Simulation summary

bare non-crystalline InGaZnO4, surface Ga atom (bonded to 4 O, and to Cl of the adsorbate; 1.9 Å below the adsorbate-free surface's top heavy atom) beside intact adsorbed BCl3, coverage = 0.86/nm2 by r2SCAN ΔSCF on r2SCAN+rVV10 geometries (remark: its lab check passed, but had no case like this; one small patch, and a learned potential made the glass; partly dissociated, with a bond stretched by over 18%; at best metastable, as a reacted form is lower) => Ga 2p3/2 chemical shift referenced to the substrate's own Ga 2p3/2 line 0.61 eV, Ga 2p3/2 XPS shift due to initial-state effects, measured from the substrate's own peak 0.40 eV, relaxation contribution to the Ga 2p3/2 chemical shift with respect to the substrate peak 0.21 eV
pristine GaN(10-10), surface Ga atom (bonded to 3 N, and to C of the adsorbate; 0.2 Å above the adsorbate-free surface's top heavy atom) beside reacted SiMe3(NMe2) (split into C4H12NSi (on Ga and N) and CH3 (on Ga)), coverage = 1.01/nm2 by HSE06 ΔSCF on r2SCAN+rVV10 geometries (remark: its lab check passed, but had no case like this; other products may be lower) => Ga 2p3/2 chemical shift referenced to the substrate's own Ga 2p3/2 line 0.40 eV